Calculations on the reaction Ru(C2H5)Cp(CO)2* + O* → Ru(CH3CH)Cp(CO)2* + OH* on Ru(10-15) with RPBE//rev-vdW-DF2 (remark: this method puts whole depositions too far uphill) yield an energy of reaction with all species adsorbed separately of -0.08 eV.